Calculated properties

F diffusion along the Σ9 (114)[1-10] symmetric tilt grain boundary in bcc Mo; r2SCAN (remark: this method missed its lab check); E_m(F_i) along [1-10] 0.80 eV; E_m(F_i) along [22-1] 2.98 eV